formula, symmetry, system, functional, remark, result
HfTaV2O6, "R3, #146", at 10 GPa, r2SCAN meta-GGA, -, change in volume -4.657 %
PbZnS2, "P4/mmm, #123", in the unit cell of PbZnSe2, DFT (PBEsol), -, density of states within about 0.2 eV of the Fermi level 0.212 states/eV per atom; mean Fermi velocity 6.679 10⁵ m/s
MnCo7, "Fm-3m, #225", (110)-plane biaxial strain: +1%, DFT-LDA, -, net magnetic moment 1.3 μB/atom
C21H12OS2, P2/c, -, DSH, -, computed band gap 2.3 eV
Cs4CdSc2Cl12, "R-3m, #166", -, DFT (PBEsol), -, volume 29 Å³/atom
Hf2InC MAX phase, -, -2% strain applied along the [1-100] axis, DFT (PBEsol), -, "density of states within about 0.2 eV of the Fermi level 0.248 states/eV per atom; energy relative to the unstrained cell 6.016 meV/atom; uniaxial stress, positive in tension -5.581 GPa"
D023 Pd3In, -, +1% strain applied along the [001] axis, WC, "doubtful: the average over energy may be far from the value at the Fermi level itself, and can even change the other way", density of states within about 0.2 eV of the Fermi level 0.443 states/eV per atom
CuCNSe, P63mc, on the lattice of CuCNS, SCAN+rVV10, -, median energy of the optical transitions 5.412 eV
TiV4Mo, "Cmmm, #65", -, HSE06 hybrid DFT, -, volume 14 Å³/atom
Cu9InSn2, "P-6m2, #187", -, r2SCAN meta-GGA, -, density of states within about 0.4 eV of the Fermi level 0.333 states/eV per atom
CO2, Fm-3m, -, TPSS, -, formation energy 2.3 eV/atom
Ba2AuCuAs2, "P-6m2, #187", at 8 GPa, r2SCAN meta-GGA, -, computed band gap 0.0 eV
Zr2VSSe5, P3m1, -, DFT-LDA, -, density of states within about 0.2 eV of the Fermi level 0.437 states/eV per atom; spin polarisation near the Fermi level 74.03 %; largest spin moment on one atom 1.294 μB
Nb4Ru5Ag, "C2/m, #12", -, DFT-LDA, doubtful: it includes the strain energy of another functional's geometry, formation energy -0.1 eV/atom
MgCd3Zn2S6, "P3m1, #156", in the unit cell of MgCd3Zn2Se6, TASK, -, mean electron effective mass 0.26 m_e
VCoNiSi3, "R3m, #160", "uniaxial strain ∥ [1-100]: +2.25%, transverse dimensions constant", r2SCAN meta-GGA, -, onset of strong absorption (10 per μm) 1.193 eV; reflectance at 589 nm 51.13 %; refractive index at 589 nm 4.699; extinction coefficient at 589 nm 2.446; refractive index at 193 nm 1.757; extinction coefficient at 193 nm 2.595
Co2HfZr2S8, "C2/m, #12", in the unit cell of Mn2HfZr2S8, PBEsol+DMFT, -, largest lasting moment of a d shell in the paramagnet 1.127 μB; largest instantaneous moment of a d shell 1.588 μB; mass enhancement of the quasiparticles 3.938
Mg2AgAlSe4, "I-42m, #121", -, DFT (PBEsol), -, bulk modulus 54 GPa
CoIr, "P3m1, #156", -, DFT-LDA, -, density of states within about 0.2 eV of the Fermi level 1.091 states/eV per atom; mean Fermi velocity 3.473 10⁵ m/s; spin polarisation near the Fermi level -19.09 %; largest spin moment on one atom 1.533 μB; magnetocrystalline anisotropy (positive for an easy axis) -0.060 meV/atom; magnetocrystalline anisotropy per volume (positive for an easy axis) -0.771 MJ/m³
MgWN2, P63/mmc, -1% biaxial strain in the (0001) plane, HSE06 hybrid DFT, doubtful: two programs disagree under PBEsol, mean electron effective mass 0.57 m_e
PtZrVTe6, "Cm, #8", -, HSE06 hybrid DFT, doubtful: it includes the strain energy of another functional's geometry, formation energy -0.7 eV/atom
Zn3Sn3Se2Te4, C2/m, -, DFT (PBEsol), -, mean distance from the Zn site to its 6 nearest neighbours 2.817 Å
MgMnCoPt, "F-43m, #216", -, DFT (PBEsol), -, largest spin moment on one atom 3.137 μB
MgPb3S4, "C2/m, #12", (001)-plane biaxial strain: -1%, DFT (PBEsol), -, mean electron effective mass 0.24 m_e
ZrZnSnAl, "Pmmm, #47", -, DFT (PBEsol), -, volume 18 Å³/atom
Ti3Sn, "Cmcm, #63", (001)-plane biaxial strain: -4.5%, r2SCAN meta-GGA, -, longest distance from Ti to its first shell of neighbours 2.975 Å; strain normal to the (001) plane 2.901 %
YbAsO4, I41/amd, -1.5% uniaxial strain along [001], HSE06 hybrid DFT, -, mean transverse strain 0.498 %
Bi3SbV4O16, "P2, #3", -, vdW-DF-C09, -, mean electron effective mass 1.41 m_e
WPt2Se3Te3, "Cm, #8", at 4 GPa, MGGAC, -, density of states within about 0.2 eV of the Fermi level 0.601 states/eV per atom
Sr2MoCdO6, "Fm-3m, #225", in the unit cell of Sr2UCdO6, HSE06 hybrid DFT, doubtful, hole mass (harmonic mean over directions) 1.752 m_e
CsCl-type CoSi, Pm-3m, spins alternating (110) planes, rVV10, -, net magnetic moment 0.0 μB/atom
Na2LiBi3ZrS8, "C2/m, #12", -, r2SCAN meta-GGA, -, volume 24 Å³/atom